First-principles data

A neutral Au-on-Sn antisite in AuCdSn2 (P-3m1) (36-atom cell, chemical potentials of the pure elements) was studied in DFT (PBEsol), where its defect formation energy equals 0.3 eV.
Within DFT (PBEsol), a neutral Ge vacancy (site 1 of 5) in Ge7C (C2/m) (32-atom cell) is found to have a density of states within about 0.4 eV of the Fermi level of 0.180 states/eV per atom.
GeSi9 (I-4m2) was studied in DFT (PBEsol), where its elastic constant C13 equals 60.64 GPa, its elastic constant C33 equals 151.5 GPa, its elastic constant C44 equals 72.79 GPa, its Poisson's ratio (Hill average) equals 0.228 and its Vickers hardness (empirical estimate) equals 9.182 GPa.
Within PBE+D2, 1T-TiSe2 (P-3m1) is found to have a density of states within about 0.2 eV of the Fermi level of 0.297 states/eV per atom and a mean Fermi velocity of 3.805 10⁵ m/s.
Within PET-MAD-S 1.6 (machine-learned potential), ordered Al0.5In0.5N (P3m1) (remark: doubtful: the cell and its end members may not have kept one structure) is found to have an energy of mixing from AlN and InN in the P63mc structure of 119.0 meV/atom.
Within DFT (PBEsol), a Hf2TaC3(0 1 0) slab (Immm) (slab thickness = 9.1 Å) is found to have a surface energy of 1.9 J/m2.
Within DFT (r2SCAN), Mg incorporated on the Na sublattice (site 1 of 3) in ordered NaCl0.75Br0.25 (Immm) (-0.75% equibiaxial strain parallel to (100), Mg doping level 25%) (remark: doubtful: the moment doesn't fit the electron count, so bands are partly filled on this k-mesh) is found to have a net spin moment of the cell of 0.823 μB and a largest spin moment on one atom of 0.151 μB.
A neutral Cl monovacancy in a sheet of TiAsCl (36 atoms/cell) was studied in DFT-LDA (remark: doubtful), where its work function equals 4.5 eV.